Calculations on intact adsorbed HCOOH on clean Pd(111) (adsorbate coverage of 0.95 per nm²) with r2SCAN on r2SCAN+rVV10 geometries yield an electron work function (EWF) with adsorbate of 4.75 eV.